Calculated properties

CaPdPtGe2 (I-4m2), (100) surface, 6.4 Å film by DFT (r2SCAN) -> average nearest-neighbor distance 2.572 Å, film thickness (nucleus to nucleus) 4.806 Å, shortest interatomic distance 2.401 Å
LaPd8Cu4 (C2/m), Cd substituting for Pd (12-fold site), 1 in 16 by hybrid DFT (HSE06) -> ΔE_sub -0.41 eV
Ti2RhC (11-20) (R-3m, rhombohedral), 8.9 Å slab by SCAN+rVV10 -> vacuum work function 3.66 eV
LaIrIn2 (Cmcm), (010) surface, 5.1 Å film by BEEF-vdW -> calculated bandgap energy 0.00 eV
BaPtZnIn (R3m, rhombohedral) by DFT-PBEsol -> second-order elastic constant C13 36.13 GPa, second-order elastic constant C33 64.29 GPa, second-order elastic constant C44 13.31 GPa, νH 0.354, polycrystalline longitudinal elastic wave velocity vl 3.114 km s⁻¹, polycrystalline transverse sound velocity 1.480 km s⁻¹
Li2O (Fm-3m), (311) surface, 5.5 Å film by DFT (LDA) (remark: doubtful: it includes the strain energy of another functional's geometry) -> surface energy 1.64 J m-2
CaInAlF6 (P312, trigonal), Cu_Ca center, 1 out of 6 by DFT-PBEsol -> net spin magnetisation per cell 1 μB, largest on-site spin moment 0.685 μB
Ag3Al5 (P2/m), neutral Ag vacancy (next to 6 Ag and 6 Al), 32-atom cell by hybrid DFT (HSE06) -> DOS within ~0.4 eV of EF 0.263 states/eV per atom
SrMgPd2 (11-20) (R-3m, rhombohedral), 13.5 Å slab by PET-MAD-S 1.6 (machine-learned potential) -> surface energy 0.99 J m-2
Sr2CuO2ClBr (I4mm, tetragonal) by DFT-PBEsol -> DOS within ~0.4 eV of EF 0.136 states/eV per atom
cesium tetrachloroaluminate (100) (Pnma, orthorhombic), 5.8 Å slab by HISS -> calculated bandgap energy 7.54 eV
TiW2NbO8 (010) (Cmmm, orthorhombic), 10.3 Å slab by DFT-PBEsol -> surface energy 1.22 J m-2
LuCuSi (P63/mmc) by PET-MAD-S 1.6 (machine-learned potential) -> E_f -0.69 eV per atom
InGaTe3 (C2), (100) surface, 12.8 Å film by hybrid DFT (HSE06) -> electron affinity 4.37 eV
In2Te (Cmcm), (010) surface, 6.5 Å film by r2SCAN+SOC -> DOS within ~0.2 eV of EF 0.343 states/eV per atom
Ag9Cu (110) (Pmmm, orthorhombic), 9.3 Å slab by PET-OMat-S (machine-learned potential) -> surface energy 0.72 J m-2
MnIrCoAl (F-43m, cubic) by r2SCAN-L -> calculated bandgap energy 0.00 eV
LaCoSb2 (P4/nmm), (100) surface, 10.9 Å film by hybrid DFT (HSE06) (remark: doubtful) -> vacuum work function 3.84 eV
PdAuAgCu (P4mm, tetragonal) by DFT (LDA) -> DOS within ~0.2 eV of EF 0.304 states/eV per atom, mean Fermi velocity ⟨vF⟩ 8.682 10⁵ m/s
In3Ga3As2Sb4 (C222, orthorhombic) by DFT (r2SCAN) -> E_f 0.03 eV per atom
Sc2AsTe (11-20) (P63/mmc, hexagonal), 7.8 Å slab by DFT (r2SCAN) -> average nearest-neighbor distance 2.687 Å, film thickness (nucleus to nucleus) 6.534 Å, shortest interatomic distance 2.610 Å
La2Pd3Zn4Al (P-4m2, tetragonal), V_Zn⁰ center (site 2 of 3), supercell size: 30 atoms by DFT (r2SCAN) -> average outward relaxation of the first-neighbor shell around the defect -0.057 Å, maximum host-atom displacement 0.140 Å
InAl5 (P4/mmm), (110) surface, 4.2 Å film by SevenNet-0 (machine-learned potential) -> surface energy 0.68 J m-2
Cd2Zn4S3Se3 (Cm, monoclinic) by r2SCAN+rVV10 -> median optical excitation energy 6.092 eV